DFT results

## cubic tripotassium antimonide, (110) surface plane, film thickness 17.4 Å
LAK results
IP: 2.81 eV
lab value: K3Sb (phase not stated): ionisation energy = 2.6 eV (film, effective photoemission threshold of photocathode)

## C, B substituting for C in a sheet, 1 in 32
PBE+D3 results
work function φ: 5.11 eV

## cubic trilithium antimonide, (110) surface plane, film thickness 4.6 Å
GGA-PBEsol results
remark: doubtful: it includes the strain energy of another functional's geometry
γ_surf: 0.56 J/m^2

## willemite-II Si3N4 (space group I-43d), neutral Si vacancy, 28-atom cell, Si-rich
PET-OMat-S (machine-learned potential) results
energy of formation: 10.10 eV